At the revPBE level, a (11-20) slab of HgZnSeTe (R3m, No. 160) (d_slab = 4.3 Å) shows a calculated electronic band gap of 2.04 eV.
At the HSE06@PBE level, Si2GeO6 (C222, No. 21) shows a calculated electronic band gap of 6.66 eV.